- promethium molybdenum oxide (Pm2Mo3O12) (space group C2/c): HSE06 hybrid DFT (remark: 4f levels left out) computed direct band gap 5.08 eV
- CaPbMgWO6 (space group P21): r2SCAN+rVV10 heat of formation -2.6 eV per atom